compound	functional	remark	work function [eV]
Cu(100) with Ni in a quarter of its top layer	r2SCAN+rVV10	the added element's arrangement is assumed	4.73